Calculated properties

| formula | system | functional | remark | O–Mo bond length to the adsorbate [angstrom] |
|---|---|---|---|---|
| hydroxylated cubic bixbyite In2O3(111) (3.4 bridging OH/nm²) | surface O atom (bonded to Mo of the adsorbate; 3.5 Å above the adsorbate-free surface's top heavy atom) beside reacted MoF6 (split into F5MoO (with O from the slab, on In) and F (on In)), at a coverage of 0.56/nm² | r²SCAN+rVV10 | other products may be lower | 1.66 |